cubic NbRu (Pm-3m), keeping the ZrRu lattice; revPBE; calculated band gap 0.00 eV
orthorhombic CoFe<sub>2</sub>Mn (Imm2); PBE (remark: doubtful); energy of formation 0.06 eV/atom
NaLiBa6N2 (P-6m2); MACE-MPA-0 (machine-learned potential); elastic constant C44 3.30 GPa
tetragonal Hf<sub>2</sub>O<sub>6</sub>SnSr (P4/mmm), at p = 3 GPa; PBE; shear modulus (Hill average) 93.19 GPa; Young's modulus (Hill average) 238.1 GPa; elastic constant C11 355.5 GPa; elastic constant C12 89.86 GPa; elastic constant C13 88.46 GPa
trigonal Au<sub>2</sub>Ge<sub>2</sub>Te<sub>5</sub> (P-3m1), ordered P-3m1 structure with 14% unlike-atom pairs; rVV10; density of states within about 0.4 eV of the Fermi level 0.467 states/eV per atom; energy relative to the P-3m1 order with 29% unlike pairs -20.81 meV/atom
tetragonal Nb<sub>2</sub>Ru<sub>7</sub>Ta<sub>5</sub> (P4/mmm); MACE-MPA-0 (machine-learned potential); shear modulus (Hill average) 61.63 GPa; Young's modulus (Hill average) 168.2 GPa; elastic constant C11 318.1 GPa; elastic constant C12 134.8 GPa; elastic constant C13 152.9 GPa; elastic constant C33 343.1 GPa
monoclinic CO<sub>4</sub>Si (P2), (001)-plane biaxial strain: +4.5%; HSE06@PBE; calculated band gap 8.09 eV
hexagonal Si<sub>3</sub>V<sub>5</sub>; PBE; energy of formation -0.54 eV/atom; vs expt.: Si3V5 (I4/mcm): formation enthalpy -94 kcal/mol (298 K)
rhombohedral GdKSeTe (R3m), ε<sub>biax</sub> = +2.25% in the (0001) plane, all other strains zero; PBE; mean distance to the nearest neighbour 3.143 Å; shortest distance from Gd to its first shell of neighbours 2.981 Å; longest distance from Gd to its first shell of neighbours 3.151 Å
orthorhombic InN<sub>3</sub>ScY (Imm2); rSCAN (remark: doubtful); hole mass (harmonic mean over directions) 0.627 m_e
gadolinium cobalt germanide (GdCo₂Ge) (Pnma, orthorhombic); PBE+U; net moment 1.44 μB/atom
monoclinic K<sub>3</sub>Nb<sub>2</sub>O<sub>9</sub>Ta (Cm); PBEsol; calculated band gap 2.00 eV